Calculated properties

r²SCAN run on Hf₃Nb₂Ge₃ (P6₃/mcm) finished: E_form = -0.7 eV atom⁻¹
r²SCAN run on Ca₂Ru₃Ir₂B₄ (Fmmm) finished: compression modulus = 177 GPa
r²SCAN run on YMo5 (P21/m) (remark: the magnetic order is undecided) finished: largest site-resolved magnetic moment = 0.28 μ_B, magnetisation μ_0M = 0.03 T, magnitude of the spin polarisation P at the Fermi energy = 2 %, energy of the lowest non-ferromagnetic order relative to the ferromagnetic state = 1 meV per magnetic atom
r2SCAN+rVV10 run on Rb₅Zr₄F₂₁ (P2₁), (100) slab finished: surface energy per unit area = 0.3 J m⁻²
r2SCAN+rVV10 run on ScGaTe₂Se (C2/m) finished: density ρ = 5.17 g/cc, energy relative to the most stable decomposition products = 45 meV/atom, cohesive energy E_c = 4.04 eV atom⁻¹
r2SCAN+DMFT at 600 K with a fixed double counting run on Mn₂Al₃ (I4/mmm), double counting: fixed, bands: r2scan, kelvin: 600 finished: minimum of the magnetic-ion character at the VBM and at the CBM (DMFT, 0 if gapless or if the gap is set by a wide band) = 0.00 %
r2SCAN+rVV10 run on ordered In₀.₅Al₀.₅Bi (R3̄m) finished: E_form = 0.1 eV atom⁻¹
r²SCAN run on Mn₂Ga₃ (P4/mmm) finished: shear modulus G = 55 GPa, Young's modulus = 133 GPa
r2SCAN+rVV10 run on V2OS3 (C2/m) finished: E_form = -1.4 eV atom⁻¹
r²SCAN run on Mg₅Sn(CN₂)₆ (P3̄m1) finished: total magnetic moment per atom = 0.0 Bohr magnetons per atom
r2SCAN+DMFT at 600 K with a fixed double counting run on TiS (P6̄m2) finished: minimum of the magnetic-ion character at the VBM and at the CBM (DMFT, 0 if gapless or if the gap is set by a wide band) = 0.00 %
r²SCAN run on Fe₆Ir₂GaGe₃ (I4̄m2) finished: E_form = -0.1 eV atom⁻¹
r²SCAN run on NaTiSe2 (R-3m) finished: shear modulus G = 34 GPa, Young's modulus = 83 GPa
r2SCAN+rVV10 run on MgRu2Te5 (Pnnm) finished: atomic volume = 24 Å3/atom
derived from DFT (r2SCAN) run on Ag₂MgGeS₄ (Pmn2₁) finished: band gap of the r2SCAN starting point for G0W0 = 1.53 eV
r²SCAN run on LiBe4In4Al5Si6N20 (Pc), (120) surface (remark: may be polar) finished: surface energy per unit area = 2.0 J m⁻²
r2SCAN+rVV10 run on La₂TiWS₆ (P4/mcc) finished: atomic volume = 21 Å3/atom
r²SCAN run on Mg₆As (Pm) finished: atomic volume = 22 Å3/atom
r2SCAN+U run on Pt₂CrTiO₆ (Pm) finished: magnitude of the spin polarisation P at the Fermi energy = 34 %
r²SCAN run on YGe₂N₃ (P6₃22) finished: atomic volume = 14 Å3/atom
r²SCAN run on ScMgNi₅ (R3m) (remark: the magnetic order is undecided) finished: largest site-resolved magnetic moment = 0.51 μ_B, magnetisation μ_0M = 0.11 T, magnitude of the spin polarisation P at the Fermi energy = 23 %
r2SCAN+rVV10 run on gamma-SnF₂ (P4₁2₁2) finished: density ρ = 4.99 g/cc, cohesive energy E_c = 4.18 eV atom⁻¹ [experiment: SnF2 (C2/c): cohesive energy 3.81 eV per atom (heats of formation); SnF2 (monoclinic, C2/c): density 4.8749 g/cm³ (single crystal, 293 K, buoyancy)]
GGA-PBEsol run on Cr₂Mn₂Fe₂Si₅ (Ibam) finished: total magnetic moment per atom = 0.0 Bohr magnetons per atom
r²SCAN run on SrCrN₂ (I4̄2d) finished: shear modulus G = 34 GPa, Young's modulus = 93 GPa
PBEsol+DMFT at 600 K with a fixed double counting, paramagnetic run on Fe₂AlC (P6₃/mmc), double counting: fixed, bands: pbesol, kelvin: 600 finished: computed paramagnetic-phase band gap from dynamical mean-field theory = 0.0 eV, DMFT mass enhancement = 2.20, γ per formula unit (DMFT) = 23.8 mJ/(mol K²), largest long-time local moment (z component, paramagnetic DMFT) = 0.70 μ_B, maximum DMFT instantaneous local moment √⟨m_z²⟩ = 1.84 μ_B
r2SCAN+rVV10 run on YNiTiS₅ (P4/nmm) finished: largest site-resolved magnetic moment = 0.78 μ_B, magnetisation μ_0M = 0.02 T, magnitude of the spin polarisation P at the Fermi energy = 19 %, energy of the lowest non-ferromagnetic order relative to the ferromagnetic state = -36 meV per magnetic atom
r²SCAN run on Ba2HfO4 (I4/mmm) finished: compression modulus = 120 GPa
r2SCAN+rVV10 run on CsMnAs (P4/nmm) finished: density ρ = 5.16 g/cc, energy relative to the most stable decomposition products = -134 meV/atom, cohesive energy E_c = 3.11 eV atom⁻¹
r²SCAN run on τ-MnAl (P4/mmm), (100) slab finished: vacuum work function = 4.1 eV
r²SCAN run on Ca₅LaCo₆N₆ (C222) finished: E_form = -0.7 eV atom⁻¹
r²SCAN run on CoNiIr₃In₂ (P3) finished: E_form = 0.0 eV atom⁻¹
r2SCAN+rVV10 run on Li6SbOF (F-43m) finished: atomic volume = 15 Å3/atom